Calculated properties

## gaseous InMe3(CO), name: carbonyltrimethylindium
binary-encounter-Bethe (BEB) theory on G0W0 levels//ωB97X-D3(BJ) results
remark: not checked against measurements
electron energy at the peak of the ionization cross section: 75 eV

## gaseous GeHMe2Cl, name: chlorodimethylgermane
binary-encounter-Bethe (BEB) theory on G0W0 levels//ωB97X-D3(BJ) results
remark: not checked against measurements
electron energy at the peak of the ionization cross section: 67 eV

## gaseous SiBr, name: bromosilylidyne radical
binary-encounter-Bethe (BEB) theory on G0W0 levels//ωB97X-D3(BJ) results
remark: not checked against measurements
electron energy at the peak of the ionization cross section: 54 eV

## gaseous GeCl3(NHMe), name: trichloro(methylamino)germane
binary-encounter-Bethe (BEB) theory on G0W0 levels//ωB97X-D3(BJ) results
remark: not checked against measurements
electron energy at the peak of the ionization cross section: 70 eV

## gaseous AlMe2(NH3), name: amminedimethylaluminium
binary-encounter-Bethe (BEB) theory on G0W0 levels//ωB97X-D3(BJ) results
remark: not checked against measurements
electron energy at the peak of the ionization cross section: 62 eV

## gaseous PbS2, name: lead disulfide
binary-encounter-Bethe (BEB) theory on G0W0 levels//ωB97X-D3(BJ) results
remark: not checked against measurements; too low, as an outer core shell is left out
electron energy at the peak of the ionization cross section: 54 eV

## gaseous AsH2(OiPr), name: isopropoxyarsine
binary-encounter-Bethe (BEB) theory on G0W0 levels//ωB97X-D3(BJ) results
remark: not checked against measurements
electron energy at the peak of the ionization cross section: 72 eV

## gaseous SnMeF2, name: difluoro(methyl)tin
binary-encounter-Bethe (BEB) theory on G0W0 levels//ωB97X-D3(BJ) results
remark: not checked against measurements
electron energy at the peak of the ionization cross section: 86 eV